At the r2SCAN+rVV10 level, the (100) surface of Ti4FeNi (space group Cmmm) (8.4 Å film) shows a DOS near EF (about ±0.2 eV) of 0.926 states/eV per atom.